the titanium niobium indium carbide TiNbInC in P3̄m1, no. 164 (lattice parameters set to HfNbInC values) was studied in OFR2, where its average DOS within approximately ±0.2 eV of the Fermi level equals 0.357 states/eV per atom.
Within DFT (r2SCAN), the Rh-Pt compound Rh₃Pt₄ in Immm, no. 71 (under uniaxial strain of +1.2% in the [001] direction) is found to have an average DOS within approximately ±0.2 eV of the Fermi level of 1.733 states/eV per atom, an E(ε) − E(0) of 1.696 meV atom⁻¹ and a uniaxial stress σ (positive in tension) of 2.858 GPa.
Within DFT (LDA), Sn₃S₂Te₄ in P3m1, no. 156 (under uniaxial strain of +4.5% in the [112̄0] direction) is found to have an average DOS within approximately ±0.2 eV of the Fermi level of 0.519 states/eV per atom.
Ni₃SbI₃ in Pm, no. 6 (lattice parameters set to Zn₃SbI₃ values) was studied in LAK, where its average DOS within approximately ±0.2 eV of the Fermi level equals 0.571 states/eV per atom, its spin polarization around the Fermi energy equals -19.21 % and its largest local magnetic moment (spin contribution) equals 1.334 Bohr magnetons.
the Ni-Pt-Cu-Al compound Ni₂PtCu₄Al₃ in P3m1, no. 156 was studied in SG4, where its average DOS within approximately ±0.2 eV of the Fermi level equals 0.410 states/eV per atom.
HfZr₂S₂Te₄ in Cm, no. 8 (+2.4% equibiaxial strain in (001), other strain components zero) was studied in SG4, where its average DOS within approximately ±0.2 eV of the Fermi level equals 0.174 states/eV per atom.
Within DFT (PBEsol), the Np-Rh-Sn compound Np₂Rh₂Sn in P4/mbm, no. 127 is found to have an average DOS within approximately ±0.2 eV of the Fermi level of 2.686 states/eV per atom, a spin polarization around the Fermi energy of 78.13 % and a largest local magnetic moment (spin contribution) of 3.314 Bohr magnetons.
Within vdW-DF-cx, the Ti-Nb-Ru-Co compound Ti₃NbRu₃Co in Amm2, no. 38 is found to have an average DOS within approximately ±0.2 eV of the Fermi level of 0.674 states/eV per atom, a spin polarization around the Fermi energy of 22.10 % and a largest local magnetic moment (spin contribution) of 1.036 Bohr magnetons.
SrFeHgGa2 in P4/mmm was studied in WC (remark: not the ground state; doubtful), where its average DOS within approximately ±0.2 eV of the Fermi level equals 0.450 states/eV per atom.
Within rMS-RPBEl, the Ru-Ir-Ni-Al compound RuIrNi₃Al₅ in P4mm, no. 99 ((001)-plane biaxial strain: +1%) is found to have an average DOS within approximately ±0.2 eV of the Fermi level of 0.403 states/eV per atom.
the Co-Al compound CoAl₃ in P6₃/mmc, no. 194 (under uniaxial strain of +2.25% in the [0001] direction) was studied in HSE12s, where its average DOS within approximately ±0.2 eV of the Fermi level equals 0.148 states/eV per atom, its E(ε) − E(0) equals 6.168 meV atom⁻¹ and its uniaxial stress σ (positive in tension) equals 6.344 GPa.
the indium palladium telluride InPd₆Te in P4/mmm, no. 123 (under uniaxial strain of -1% in the [110] direction) was studied in MVS, where its average DOS within approximately ±0.2 eV of the Fermi level equals 0.439 states/eV per atom.
Within AM05, the barium iridium germanide BaIrGe in P4/nmm, no. 129 is found to have an average DOS within approximately ±0.2 eV of the Fermi level of 0.689 states/eV per atom.
Within r2SCAN-L, the magnesium aluminum oxide Mg₂AlO₄ in I4/mmm, no. 139 is found to have an average DOS within approximately ±0.2 eV of the Fermi level of 0.589 states/eV per atom.
Within PBEsol+SOC, the Fe-Al compound Fe₇Al in Fm3̄m, no. 225 is found to have an average DOS within approximately ±0.2 eV of the Fermi level of 1.292 states/eV per atom and a largest single-atom μ_orb (magnitude) of 0.077 Bohr magnetons.
Within DFT (LDA), ordered TiS₁.₅Se₀.₅ in Pm, no. 6 is found to have an average DOS within approximately ±0.2 eV of the Fermi level of 0.217 states/eV per atom.
tetragonal Pt₂Si (under uniaxial strain of -2% in the [110] direction) was studied in rMS-RPBEl, where its average DOS within approximately ±0.2 eV of the Fermi level equals 0.240 states/eV per atom, its average Fermi velocity equals 11.01 10⁵ m/s, its E(ε) − E(0) equals 7.390 meV atom⁻¹ and its uniaxial stress σ (positive in tension) equals -7.780 GPa.
Fe₂WCSn in P4/mmm, no. 123 ((001)-plane biaxial strain: -1%) was studied in HISS, where its average DOS within approximately ±0.2 eV of the Fermi level equals 0.198 states/eV per atom, its spin polarization around the Fermi energy equals -71.24 % and its largest local magnetic moment (spin contribution) equals 2.512 Bohr magnetons.
the calcium tungsten titanium oxide Ca₂WTiO₆ in C2/m, no. 12 was studied in HISS, where its average DOS within approximately ±0.2 eV of the Fermi level equals 0.292 states/eV per atom.
Within OFR2, L21 MnCo₂Al is found to have an average DOS within approximately ±0.2 eV of the Fermi level of 0.500 states/eV per atom, an average Fermi velocity of 1.784 10⁵ m/s, a spin polarization around the Fermi energy of 81.34 % and a largest local magnetic moment (spin contribution) of 2.672 Bohr magnetons.
the vanadium boride VB in I4₁/amd, no. 141 (under an applied pressure of 10 GPa) was studied in vdW-DF-cx, where its average DOS within approximately ±0.2 eV of the Fermi level equals 0.315 states/eV per atom.
Within OFR2, the zirconium aluminum sulfide Zr₃AlS in Cmcm, no. 63 is found to have an average DOS within approximately ±0.2 eV of the Fermi level of 0.738 states/eV per atom.
the calcium iridium arsenide Ca₂Ir₃As₄ in P4mm, no. 99 was studied in DFT (LDA), where its average DOS within approximately ±0.2 eV of the Fermi level equals 0.387 states/eV per atom.
Within DFT (r2SCAN), Ga₂GeO in I4̄2d, no. 122 (lattice parameters set to Al₂GeO values) (remark: doubtful: the average over energy may be far from the value at the Fermi level itself, and can even change the other way) is found to have an average DOS within approximately ±0.2 eV of the Fermi level of 0.041 states/eV per atom.
Within DFT (r2SCAN), the Sc-Ir-Al compound ScIr₂Al in Fm3̄m, no. 225 (lattice parameters set to ScIr₂Cd values) is found to have an average DOS within approximately ±0.2 eV of the Fermi level of 0.105 states/eV per atom, a Voigt–Reuss–Hill shear modulus of 81.78 GPa, a Young's modulus (Voigt–Reuss–Hill average) of 202.1 GPa, an elastic constant C11 of 239.4 GPa, an elastic constant C12 of 71.33 GPa and an elastic constant C44 of 80.32 GPa.
Within hybrid DFT (HSE06), the strontium rhodium phosphide SrRh₄P₃ in P4/mmm, no. 123 is found to have an average DOS within approximately ±0.2 eV of the Fermi level of 0.235 states/eV per atom.
Within DFT (PBEsol), the Au-Ag-Sn compound Au₂AgSn₆ in C2/m, no. 12 is found to have an average DOS within approximately ±0.2 eV of the Fermi level of 0.416 states/eV per atom.
Within DFT (r2SCAN), Sn₄CSi₃ in Amm2, no. 38 ((001)-plane biaxial strain: -0.5%) is found to have an average DOS within approximately ±0.2 eV of the Fermi level of 0.078 states/eV per atom, an E(ε) − E(0) of 0.468 meV atom⁻¹ and an average in-plane stress (tensile positive) of -0.577 GPa.
C40 VSi₂ in P6₂22, no. 180 was studied in SCAN, where its average DOS within approximately ±0.2 eV of the Fermi level equals 0.547 states/eV per atom.
K2MgCoH6 in P-3m1 (at 5 GPa) was studied in DFT (r2SCAN), where its average DOS within approximately ±0.2 eV of the Fermi level equals 0.289 states/eV per atom.
the tungsten nitride W₂N₃ in P6₃/mmc, no. 194 (under an applied pressure of 6 GPa) was studied in DFT (LDA), where its average DOS within approximately ±0.2 eV of the Fermi level equals 0.414 states/eV per atom.
Within PBEsol+U, La2TiZnTa2O2 in P-4m2 is found to have an average DOS within approximately ±0.2 eV of the Fermi level of 1.373 states/eV per atom.